Simulation summary

Cd8MgSnS2Te4Se4 [No. 10] / DFT (r2SCAN) / volume 25 Å³/atom
VMnRuCo [F-43m] / PBEsol+SOC / density of states within about 0.2 eV of the Fermi level 0.632 states/eV per atom / largest spin moment on one atom 3.164 μB / largest orbital moment on one atom, in size 0.049 μB